When ScZrTcRu (#216) is calculated with isotropic Eliashberg theory in PBEsol, the superconducting temperature by isotropic Eliashberg theory is 2.6 K.

When TiSn2 (Fddd) is calculated with isotropic Eliashberg theory in PBEsol, the superconducting temperature by isotropic Eliashberg theory is 1.3 K.

When TiNbB2 (#38) is calculated with isotropic Eliashberg theory in r²SCAN, the superconducting temperature by isotropic Eliashberg theory is 0.0 K.

When Pd4Ga3Ge (#146) is calculated with isotropic Eliashberg theory in r²SCAN, the superconducting temperature by isotropic Eliashberg theory is 0.0 K.

When La2ZnO2 (#139) is calculated with isotropic Eliashberg theory in r²SCAN, the superconducting temperature by isotropic Eliashberg theory is 3.8 K.

We ran isotropic Eliashberg theory in PBEsol on Ho2NiSi (Amm2) and found that its superconducting temperature by isotropic Eliashberg theory is 0.2 K.

We ran isotropic Eliashberg theory in PBEsol on AlB2-type ScB2 (#191) and found that its superconducting temperature by isotropic Eliashberg theory is 0.0 K.

When HoRu2SiC (#63) is calculated with isotropic Eliashberg theory in r²SCAN, the superconducting temperature by isotropic Eliashberg theory is 0.4 K.

When LiCu2Si (#225) is calculated with isotropic Eliashberg theory in r²SCAN, the superconducting temperature by isotropic Eliashberg theory is 0.0 K.

When Zr5NbC6 (#12) is calculated with isotropic Eliashberg theory in r²SCAN, the superconducting temperature by isotropic Eliashberg theory is 0.4 K.

In experiments on Al (Fm-3m), the superconducting temperature is 1.2 K (bulk value). When Al (#225) is calculated with isotropic Eliashberg theory in r²SCAN, the superconducting temperature by isotropic Eliashberg theory is 0.3 K.

We ran isotropic Eliashberg theory in r²SCAN on Sc4ZrN5 (#139) and found that its superconducting temperature by isotropic Eliashberg theory is 0.0 K.

When Sc2NiGaGe5 (#38) is calculated with isotropic Eliashberg theory in r²SCAN, the superconducting temperature by isotropic Eliashberg theory is 1.0 K.

When HfTi2N (#12) (spin-orbit: if heavy) is calculated with Eliashberg theory (on r²SCAN's linear response, with PBEsol's spin-orbit correction), the superconducting temperature by isotropic Eliashberg theory is 0.0 K, the superconducting temperature by anisotropic Eliashberg theory in r2SCAN, with any correction for spin-orbit coupling is 0.0 K, the electron-phonon coupling λ is 0.32, the logarithmic mean energy of the phonons that couple in r2SCAN, with any correction for spin-orbit coupling is 21.7 meV, the Sommerfeld coefficient γ in r2SCAN, with any correction for spin-orbit coupling is 6.18 mJ/(mol K²) and the product of λ and the phonons' mean square energy in r2SCAN, with any correction for spin-orbit coupling is 284 meV².

When MgHf3N4 (#139) (spin-orbit: if heavy) is calculated with Eliashberg theory (on r²SCAN's linear response, with PBEsol's spin-orbit correction), the superconducting temperature by isotropic Eliashberg theory is 3.8 K, the superconducting temperature by anisotropic Eliashberg theory in r2SCAN, with any correction for spin-orbit coupling is 3.9 K, the electron-phonon coupling λ is 0.58, the logarithmic mean energy of the phonons that couple in r2SCAN, with any correction for spin-orbit coupling is 27.5 meV, the Sommerfeld coefficient γ in r2SCAN, with any correction for spin-orbit coupling is 5.93 mJ/(mol K²) and the London penetration depth without defects in r2SCAN, with any correction for spin-orbit coupling is 40 nm.

When Sc3MgO (#221) is calculated with isotropic Eliashberg theory in r²SCAN, the superconducting temperature by isotropic Eliashberg theory is 0.0 K.

We ran isotropic Eliashberg theory in PBEsol on Sc3MgN (Pm-3m) and found that its superconducting temperature by isotropic Eliashberg theory is 1.2 K.

When Ba5YO6 (#12) is calculated with isotropic Eliashberg theory in r²SCAN, the superconducting temperature by isotropic Eliashberg theory is 0.0 K.

When NbO (Pm-3m) is measured, the superconducting temperature is 1.25 K (NaCl type with ordered vacancies, broad transition). When NbO (Pm-3m) is calculated with isotropic Eliashberg theory in PBEsol, the superconducting temperature by isotropic Eliashberg theory is 1.4 K.

We ran isotropic Eliashberg theory in r²SCAN on Hf2ZrC3 (P-3m1) and found that its superconducting temperature by isotropic Eliashberg theory is 0.0 K.

When Sr8AgN4 (#166) is calculated with isotropic Eliashberg theory in r²SCAN, the superconducting temperature by isotropic Eliashberg theory is 0.0 K.

We ran isotropic Eliashberg theory in r²SCAN on NbPd7 (#12) (spin-orbit: if heavy) and found that its superconducting temperature by isotropic Eliashberg theory is 0.0 K.

We ran isotropic Eliashberg theory in PBEsol on LiRu2Si (Fm-3m) and found that its superconducting temperature by isotropic Eliashberg theory is 4.4 K.

When Sr2Cu2In (#71) is calculated with isotropic Eliashberg theory in r²SCAN, the superconducting temperature by isotropic Eliashberg theory is 0.0 K.